Simulation summary

strontium tin selenide (Sr2SnSe4) [Ama2] / DFT-HSE06 / computed band-gap energy: 2.88 eV
K2NiF4-type K2FeF4 / GW (G0W0@r2SCAN) / computed band-gap energy: 4.71 eV
MgAg4Al intermetallic [Amm2] / DFT-r2SCAN / Ag 4d projected DOS at the Fermi level (states/eV per Ag atom): 0.045 / Al 3p projected DOS at the Fermi level (states/eV per Al atom): 0.59
DyNiAl intermetallic [P-62m] / DFT-r2SCAN / imaginary part of the dielectric constant due to interband transitions at 3 eV: 13 / imaginary part of the dielectric constant due to interband transitions at 5 eV: 6.9
Zr2Ir intermetallic [Pnma] / DFT-r2SCAN / wavelength of the dip in reflectivity: 420 nm / dip reflectivity R_dip: 44 %
YAu4Bi [F-43m] / DFT-r2SCAN / ΔHf: -0.43 eV atom⁻¹
CaZnGe [P-6m2] / DFT-HSE06 / computed band-gap energy: 0.00 eV
scandium rhodium antimonide (Sc3Rh4Sb) [R-3m] / DFT-r2SCAN / atomic volume: 16.6 Å3/atom